Computed values

Formula  Symmetry  Method  Valence-band separation E$_{v1}$ − E$_{v2}$ [eV]
Tl2Au2P2Se6  C2/m  r2SCAN+rVV10  0.22